{"formula": "orthorhombic PdPtSn2", "sg": "Pmn21", "xc": "DFT-r2SCAN", "mean distance from Pt to its 10 nearest neighbours [Å]": 2.910}